Simulation summary

ZnHgPb2O6 (No. 146) by PBEsol -> minimum optical phonon frequency ω_min at the Γ point (imaginary modes negative) 51.08 cm⁻¹
Li3SeF (No. 221) by RPA@r2SCAN -> E_f -2.08 eV atom⁻¹